HSE06 run on Na3CoSc3O8 [R-3m] finished: calculated least direct gap = 3.09 eV
HSE06 run on RbInUBr6 [P-31c] finished: calculated least direct gap = 2.55 eV
HSE06 run on C8H7NO3S [P21/m] finished: calculated least direct gap = 4.62 eV, calculated band gap with spin-orbit coupling = 4.58 eV
HSE06 run on SmP3O9 [C2221] (remark: 4f levels left out) finished: calculated least direct gap = 7.53 eV
r2SCAN run on TlGdMo2O8 [P-3m1] finished: calculated least direct gap = 4.12 eV, calculated band gap with spin-orbit coupling = 4.08 eV
r2SCAN run on SrCaYBiO6 [P222] finished: calculated least direct gap = 2.80 eV, calculated band gap with spin-orbit coupling = 2.83 eV
HSE06 run on AcPaSi2O8 [I-4m2] finished: calculated least direct gap = 4.30 eV, calculated band gap with spin-orbit coupling = 3.93 eV, calculated least direct gap with spin-orbit coupling = 3.96 eV
r2SCAN+rVV10 run on Rb2ZrTiS5 [Cmc21] finished: calculated least direct gap = 2.00 eV